First-principles data

compound & symmetry & case & functional & remark & result \\
\hline
amorphous gallium zinc oxide with an atomic Ga:Zn ratio of 5:1 & - & Ga atom (bonded to 4 O at 1.84 to 1.96 Å), sample 4, generated by quenching, no defect introduced & LAK on r²SCAN geometries & such values missed their lab check; a learned potential made the glass & ⁷¹Ga C_Q 31.1 MHz \\
hydroxylated α-Al2O3(0001), with 5.1 terminal OH and 5.1 bridging OH per nm² & - & reaction O-H* + SiH2Cl2 → O-SiH2Cl* + HCl (first ligand exchange), 1.37 nm² cell & r²SCAN+rVV10 & - & calculated gap between the highest occupied and lowest unoccupied levels of the unreacted thin slab (surface states included) 5.72 eV; calculated electronic gap of the thin slab model with its surface states following the reaction and release of any volatile product 5.74 eV \\
solid W(C5H4tBu)2H2 & - & hypothetical molecular crystal built by substitution into the Mo analogue's structure, P-1, 2 f.u. per primitive cell & PBE0-D4//rev-vdW-DF2 & the same calculation in rev-vdW-DF2 missed its lab check on differences between like compounds; melting and decomposition are ignored; this method overstates metal-organics' vapor pressures, on average over tenfold & common logarithm of the equilibrium vapor pressure in Pa at 25 °C -0.6; common logarithm of the equilibrium vapor pressure in Pa at 75 °C 2.0; common logarithm of the equilibrium vapor pressure in Pa at 125 °C 3.8; common logarithm of the equilibrium vapor pressure in Pa at 175 °C 5.3; T_sub at a vapor pressure of 1 Torr 352 K \\
Zn adatom on bare InAs(110) & - & - & GGA-PBEsol & the same calculation in r2SCAN+rVV10 missed its lab check on metal adatoms & adsorption energy relative to the free atom (negative = bound) -0.918 eV \\
gas-phase ligand exchange Ta((CH3)3CN)(N(CH3)2)3 + SiH2Cl2 → Ta((CH3)3CN)(N(CH3)2)2Cl + SiH2ClN(CH3)2 & - & - & r²SCAN-D4//ωB97X-D3(BJ) & not checked against measurements & ΔH_TS (298 K, singlet, step 2 of 2, vs. separated reactants) -4.5 kJ mol⁻¹ \\
atomic N adsorbed on α-cristobalite SiO2(101) with 4.9 Cl per nm² & - & coverage 0.61 per nm², reacted: NCl (with Cl from the surface, on Si) & r²SCAN+rVV10 & not checked against measurements; other products may be lower & adsorption energy of the reacted state relative to the gas-phase molecule (negative if exothermic) -1.43 eV \\
β-Si3N4 & P63/m & Al on Si's site next to a vacancy of N, on the N site with 3 Si neighbours at a mean 1.73 Å, net spin 0 μB at charge +2 and 1 μB at charge +1 & HSE06 hybrid DFT & one charge is never the lowest (negative U); such energies were too low in their lab check & vertical emission energy for recombination of a conduction band electron with the defect in charge state +2 2.11 eV; E_abs for hole photoemission to the valence band from q = +2 (vertical) 3.65 eV \\
pentatitanium trisilicide & P6_3/mcm & N_i–V_Ti, vacant Ti site, Wyckoff position 4d & r²SCAN + defect scattering theory & not checked against measurements; only the initial slope, as a whole at.% may add far less; only metastable, as the same atoms are lower as a pair & Tr(Δρ_0)/(3c) (c → 0) 111 μΩ cm per at.%; specific residual resistivity along the a axis (dilute limit) 129 μΩ cm per at.%; dilute-limit defect resistivity per at.% for current along c 75.9 μΩ cm per at.% \\
alpha-quartz GeO2 & P3121 & interstitial Mo, in the lowest form on its migration path & r2SCAN meta-GGA & a rival form or path lies close; the supercell may bias an open shell's anisotropy; not checked against measurements & algebraically smallest eigenvalue of P_ij, the elastic dipole tensor, in the +2 charge state with E_F at the valence-band edge (positive if the crystal expands) 3.1 eV; intermediate principal value of the elastic dipole tensor (positive = expansive) for charge state +2, Fermi level at the VBM 6.2 eV; highest elastic dipole principal value for the defect with charge +2, Fermi level at the top of the valence band (expansion positive) 9.5 eV \\
zinc-blende SiGe & F-43m & Co on Si's site, an ordered alloy, charge -2, spin 3/2, about Td symmetry, nucleus: Co with 4 Ge at 2.36 Å, part of the defect and with the most spin & r²SCAN on HSE06 geometries & transition-metal guests' couplings missed their lab check; the orbital term is left out, and may be large; in a test radical the isotropic part was over 25% off the all-electron value & isotropic hyperfine coupling constant of ⁵⁹Co -37.1 MHz; axial part (A_∥ − A_iso)/2 of the ⁵⁹Co hyperfine coupling 0.00 MHz \\
bare GaAs(110) surface & - & reaction Zn(C2H5)2(g) → ZnC2H5* + C2H5* (dissociative adsorption; ZnC2H5 goes to the As atom and C2H5 to the Ga atom) at two top atoms that face each other across a trough (bare Ga and bare As), lateral cell area of 1.35 nm² & rev-vdW-DF2//r²SCAN+rVV10 & not checked against measurements & adsorption energy before reaction (negative if bound) -0.71 eV; product energy referenced to the separated reactants -0.83 eV \\
bare (110) surface of GaSb & - & etch step *GaCl + HCl(g) → *GaCl-Cl + H (on 1 Sb) (HCl splitting its H-Cl bond; once the site has reacted with 1 HCl), 1.58 nm² slab model & r²SCAN+rVV10 & the saddle covers only a later part of the step; charges from the smooth valence density & net charge of the gas-derived atoms at the transition state from Bader analysis -0.24 e \\
tungstenite (tungsten disulfide) & P6_3/mmc & N_S–V_S, 2H polytype, at the measured lattice, charge -1, C1 symmetry, local vibrational mode: the 4th highest of 4, mostly of atoms other than the defect's N, in a phonon gap & r2SCAN meta-GGA & its lab check passed, but had no case like this & harm. freq. 201 cm-1 \\
carbon & Fd-3m & C vacancy at the Lomer dislocation, Burgers vector 1/2⟨110⟩, line along ⟨110⟩, glide plane (001), core structure: 5/7 ring, one defect per 10.1 Å of line & r2SCAN meta-GGA & not checked against measurements; the crystal between the cell's cores is strongly sheared & ε(+1/0) − E_VBM,bulk at the core 0.25 eV; ε(0/-1) − E_VBM,bulk at the core 1.74 eV; ε(-1/-2) − E_VBM,bulk at the core 2.97 eV; +1/0 charge-state transition energy in the bulk crystal, away from the dislocation, referenced to the bulk valence band edge 0.39 eV; 0/-1 charge-state transition energy in the bulk crystal, away from the dislocation, referenced to the bulk valence band edge 1.81 eV; -1/-2 charge-state transition energy in the bulk crystal, away from the dislocation, referenced to the bulk valence band edge 4.19 eV \\
clean (-111) face of HfO2 in the monoclinic phase & - & Co atom (in C12H10Co2O6; bonded to 6 C and Co) of reacted dicobalt hexacarbonyl tert-butylacetylene (rearranged), adsorbed at an areal density of 0.76/nm² & r²SCAN ΔSCF on r²SCAN+rVV10 geometries & not checked against measurements; other products may be lower; less sure, as electrons probably drifted into a level that the hole pulls down; less sure for a transition metal in a compound & core-level Co 2p3/2 binding-energy shift (relative to Co bonded to 5 C and Co in gaseous CCTBA) -0.19 eV; final-state (screening) part of the Co 2p3/2 shift (relative to Co bonded to 5 C and Co in gaseous CCTBA) -1.01 eV \\
reaction Ru(chd)(CO)3* → Ru(CO)3* + chd* on Al-terminated RuAl(100) precovered with 1.2 chd per nm² & - & 1.61 nm² cell, chd: 1,3-cyclohexadiene & optB88-vdW//rev-vdW-DF2 & the same calculation in rev-vdW-DF2 missed its lab check on clean surfaces' barriers; a lower path may have been missed; any barrier to entering the layer is left out; DFT didn't follow the whole path & E_TS − E(gas-phase reactant) -1.02 eV \\
the reaction Ir(MeCp)(chd)(g) + 27/2 O2(g) → Ir(s) + 12 CO2(g) + 9/2 H2(g) + 3 H2O(g) & - & chd: 1,3-cyclohexadiene & CCSD(T) with measured sublimation enthalpies & - & heat of reaction at 298 K (ΔH) -58.17 eV \\
TiN(111), with a full layer of NH in the places of the next N & - & F atom (in ClF, which has no bond to the surface; bonded to Cl) of reacted ClF3 (split into ClF2 (on Ti) and F (on Ti)), coverage 1.08 per nm² & RPBE ΔSCF on r²SCAN+rVV10 geometries & not checked against measurements; an idealized termination; other products may be lower; a charge-transfer final state, so the main line may lie higher & ΔE_B(F 1s) + Φ(adsorbate-free surface), relative to the average over 3 F bonded to Cl in gaseous ClF3 -6.74 eV \\
amorphous indium zinc oxide with an atomic In:Zn ratio of 1:5 & - & Zn atom (with a share of the trapped electrons; neighbours O at 1.96, 2.03 and 2.24 Å; nearest metal Zn at 2.52 Å; 1.94 Å from the defect) at an O vacancy holding one H (charge -1; as H on metal; the missing O was bonded to 1 In and 3 Zn; nearest metals Zn at 1.7 Å, Zn at 1.9 Å, In at 2.1 Å, Zn at 2.6 Å and Zn at 2.9 Å) & LAK ΔSCF on r²SCAN geometries & not checked against measurements; a learned potential made the glass; it may ionize in a larger cell; metals trap two of the electrons, and in HSE06 such forms are almost never as stable as charge +1; without the cell's charged background, about 0.2 eV higher per unit of positive charge & core-electron binding energy shift ΔCEBE of Zn 2p from the Zn mean in the defect-free film -0.48 eV \\
reaction Ti(CH3)Cl3* → Ti(CH3)Cl2* + Cl* on Al-terminated γ-TiAl(110) precovered with 17.5 Al per nm² & - & lateral cell area: 1.37 nm² & harmonic transition-state theory on rev-vdW-DF2 & this method missed its lab check on clean surfaces' barriers; DFT didn't follow the whole path; may be too fast, as any rise to the separated fragments isn't counted & log10(k_f/s⁻¹) at 200 °C 11.5; log10(k_f/s⁻¹) at 300 °C 11.7; log10(k_f/s⁻¹) at 400 °C 11.8; log10 γ at 300 °C, γ = reaction probability per gas-surface collision -0.6 \\
Si-O acid hydrolysis step in wet etching of Al silicate with aqueous H3O⁺ (cluster model Si(OH)3-OAl(OH)2(H2O)) & - & plus 3 explicit H2O, etchant conc. 1 M, proceeding associatively & r²SCAN-D4/SMD//B3LYP-D4 & this method missed its lab check; includes the metal's uptake of water; the metal may hold too few waters; forms with a further bridge, which can be much lower, were left out & complexation free energy at 25 °C (reactant complex minus separated reactants) -27.8 kJ mol⁻¹; free energy of intermediate 1 (adduct) at 25 °C with respect to the separated reactants 30.5 kJ mol⁻¹; relative free energy of the second transition structure (H transfer) at 25 °C, with the sum of the isolated reactants set to zero 36.1 kJ mol⁻¹; free energy of intermediate 2 (an adduct) with respect to the isolated reactants at 25 °C 16.0 kJ mol⁻¹; G_rel of the 3rd TS (Si-O bond-breaking step, T = 25 °C, zero at isolated reactants) 35.6 kJ mol⁻¹ \\
N5Ta4 & I4/m & F bound to the N vacancy, most favorable of the nonequivalent N sites, F surrounded by 4 Ta and 12 N atoms & PBEsol on rescaled r²SCAN geometries & not checked against measurements; includes the vacancy's move to another kind of site & E_b of interstitial F to the vacancy (no ZPE, E_b > 0 for attraction) 3.27 eV; energy released when the vacancy captures an interstitial F atom (positive if exothermic, with r²SCAN zero-point correction) 3.30 eV \\
shorted FeCAP made of (111)-oriented Pca21 ZrO2 and Ru(0001) electrodes & - & 6 cation planes thick, hcp Ru strained to fit the film, abrupt single-domain model, polarization counted from cubic fluorite, with 1/2 O added and 1/2 H added for each outermost cation at its top interface, polarized away from the top interface & PBEsol on r²SCAN+rVV10 geometries & not checked against measurements & ΔΦ_Bn (top interface, vs. stoichiometric interface) 0.29 eV \\
reaction CH3OH* → CH3* + OH* on Rh(211) precovered with 1.7 (Cp) per nm² & - & lateral cell area: 1.78 nm² & RPBE//rev-vdW-DF2 & the layer rearranges into a higher form than its reference, and a lower one may exist; the search may have missed a lower arrangement of the layer; the clean surface's cell may differ in width & change in apparent activation energy relative to the clean surface, both measured from the gas phase 0.63 eV \\